We ran r2SCAN+rVV10 on the etch step (*O)3SiH + HF(g) → (*O)3SiF + H2(g) (HF replacing H) on single-silanol-terminated (101) surface of α-cristobalite SiO2 with a hydroxyl density of 4.9 nm⁻² (1.63 nm² surface cell) (remark: not checked against measurements) and found that its energy of adsorption before reaction (negative = favourable) is -0.69 eV, its overall reaction energy (isolated reactants to isolated products) is -1.46 eV, its energy of the adsorbed products relative to the separated reactants is -1.53 eV and its desorption energy E_des of the volatile product is 0.07 eV.
When the etch step SF6(g) → 3 F (each on 1 Si) + SF3 (on 1 Si) (SF6 breaking its S-F bond) on clean Si(100) p(2×2) with asymmetric dimers (1.18 nm² surface cell) is calculated with rev-vdW-DF2//r2SCAN+rVV10 (remark: not checked against measurements), the adsorption energy of the reactant in the initial state, negative when bound is -0.23 eV and the ΔE from the separated reactants to the product is -8.40 eV.